compound & symmetry & system & theory & remark & highest zone-center phonon frequency [cm-1] \\
\hline
Cu2InAlOSe3 & P1 & - & r2SCAN & without LO-TO splitting & 671 \\
tetragonal GaGeInTe3 & No. 107 & - & PBEsol & without LO-TO splitting & 137 \\
trigonal Cd3Pd2 & No. 164 & - & PET-OMat-S (machine-learned potential) & without LO-TO splitting & 168 \\
orthorhombic HgLi2Se2SiTe2 & No. 42 & applied [010]–[100] shear of +3.6% & PET-MAD-S 1.6 (machine-learned potential) & without LO-TO splitting & 399 \\